First-principles data

NdPdAs [P63/mmc], electrons by r²SCAN + spin-orbit coupling (remark: The undoped crystal's own electrons and holes change the coefficient by 10 μV/K or more up to 10²¹ per cm³ at 300 K, up to 10²¹ at 600 K and up to 10²¹ at 900 K, and the second set's often at heavier doping and lower temperature too. Those values hang on the overlap, and on giving electrons and holes the same relaxation time. r2SCAN can close a real gap. In the DFT code and without spin-orbit coupling, HSE06 gives these bands no gap) -> max. power factor/τ (T = 300 K) 2.9 ×10¹⁰ W/(m K² s), max. power factor/τ (T = 600 K) 10 ×10¹⁰ W/(m K² s), max. power factor/τ (T = 900 K) 15 ×10¹⁰ W/(m K² s)
orthorhombic BaMg2O3 [Immm, #71], p-type conduction by HSE06 + spin-orbit coupling -> maximum PF/τ at 300 K with a Seebeck coefficient of at least 100 μV/K in magnitude 5.6 ×10¹⁰ W/(m K² s)
tetragonal Ga2MoO6 [P42/mnm, #136], p-type conduction by HSE06 + spin-orbit coupling -> max. power factor/τ (T = 300 K) 5.3 ×10¹⁰ W/(m K² s), max. power factor/τ (T = 600 K) 13 ×10¹⁰ W/(m K² s), max. power factor/τ (T = 900 K) 24 ×10¹⁰ W/(m K² s)
Na3VO3S [R3c], holes by r²SCAN + spin-orbit coupling (remark: The holes are so heavy that they may hop rather than move in bands, which the calculation assumes) -> max. power factor/τ (T = 300 K) 16 ×10¹⁰ W/(m K² s), max. power factor/τ (T = 600 K) 15 ×10¹⁰ W/(m K² s), max. power factor/τ (T = 900 K) 13 ×10¹⁰ W/(m K² s)
orthorhombic BaSiN2 [Cmce, #64], p-type conduction by HSE06 + spin-orbit coupling -> maximum PF/τ at 300 K with a Seebeck coefficient of at least 100 μV/K in magnitude 13 ×10¹⁰ W/(m K² s)
Rb2SnCl6 [Fm-3m], electrons by HSE06 + spin-orbit coupling -> max. power factor/τ (T = 300 K) 2.8 ×10¹⁰ W/(m K² s), max. power factor/τ (T = 600 K) 7.5 ×10¹⁰ W/(m K² s), max. power factor/τ (T = 900 K) 13 ×10¹⁰ W/(m K² s)
trigonal Ba3HfTi2O9 [P-3m1, #164], electrons as charge carriers by HSE06 + spin-orbit coupling -> maximum PF/τ at 300 K with a Seebeck coefficient of at least 100 μV/K in magnitude 24 ×10¹⁰ W/(m K² s)
Ba3CaGe2O8 [P-3m1], electrons by HSE06 + spin-orbit coupling -> max. power factor/τ (T = 300 K) 2.6 ×10¹⁰ W/(m K² s), max. power factor/τ (T = 600 K) 7.2 ×10¹⁰ W/(m K² s), max. power factor/τ (T = 900 K) 13 ×10¹⁰ W/(m K² s)
orthorhombic SrCaSn2O6 [Pmn21, #31], electrons as charge carriers by r²SCAN + spin-orbit coupling -> max. power factor/τ (T = 300 K) 2.6 ×10¹⁰ W/(m K² s), max. power factor/τ (T = 600 K) 7.3 ×10¹⁰ W/(m K² s), max. power factor/τ (T = 900 K) 13 ×10¹⁰ W/(m K² s)
rhombohedral Rb3(B12H12)Cl [R-3m, #166], electrons as charge carriers by r²SCAN + spin-orbit coupling -> maximum PF/τ at 300 K with a Seebeck coefficient of at least 100 μV/K in magnitude 2.8 ×10¹⁰ W/(m K² s), maximum PF/τ at 600 K with a Seebeck coefficient of at least 100 μV/K in magnitude 7.9 ×10¹⁰ W/(m K² s), maximum PF/τ at 900 K with a Seebeck coefficient of at least 100 μV/K in magnitude 22 ×10¹⁰ W/(m K² s)
BaCu2SiS4 [I222], holes by HSE06 + spin-orbit coupling -> max. power factor/τ (T = 300 K) 3.2 ×10¹⁰ W/(m K² s), max. power factor/τ (T = 600 K) 8.5 ×10¹⁰ W/(m K² s), max. power factor/τ (T = 900 K) 15 ×10¹⁰ W/(m K² s)
trigonal CaMg5Bi4 [P-3m1, #164], electrons as charge carriers by HSE06 + spin-orbit coupling -> max. power factor/τ (T = 300 K) 13 ×10¹⁰ W/(m K² s), max. power factor/τ (T = 600 K) 27 ×10¹⁰ W/(m K² s), max. power factor/τ (T = 900 K) 38 ×10¹⁰ W/(m K² s)
monoclinic Nb2O5 [P21/m, #11], electrons as charge carriers by r²SCAN + spin-orbit coupling -> max. power factor/τ (T = 300 K) 14 ×10¹⁰ W/(m K² s), max. power factor/τ (T = 600 K) 30 ×10¹⁰ W/(m K² s), max. power factor/τ (T = 900 K) 44 ×10¹⁰ W/(m K² s)
rhombohedral BiSiSe3 [R-3, #148], p-type conduction by r²SCAN + spin-orbit coupling (remark: The undoped crystal's own electrons and holes change the coefficient by 10 μV/K or more up to 10¹⁸ per cm³ at 600 K and up to 10¹⁹ at 900 K, and the second set's often at heavier doping and lower temperature too. Those values hang on the gap, and on giving electrons and holes the same relaxation time. r2SCAN usually makes a gap too narrow. HSE06 gives these bands a gap of 0.72 eV) -> maximum PF/τ at 300 K with a Seebeck coefficient of at least 100 μV/K in magnitude 3.3 ×10¹⁰ W/(m K² s), maximum PF/τ at 600 K with a Seebeck coefficient of at least 100 μV/K in magnitude 12 ×10¹⁰ W/(m K² s)
Al2SiTe [I-42d], electrons by r²SCAN + spin-orbit coupling -> max. power factor/τ (T = 300 K) 9.5 ×10¹⁰ W/(m K² s), max. power factor/τ (T = 600 K) 26 ×10¹⁰ W/(m K² s), max. power factor/τ (T = 900 K) 50 ×10¹⁰ W/(m K² s)
BaLaAuS3 [Cmcm], electrons by HSE06 + spin-orbit coupling -> maximum PF/τ at 300 K with a Seebeck coefficient of at least 100 μV/K in magnitude 4.9 ×10¹⁰ W/(m K² s)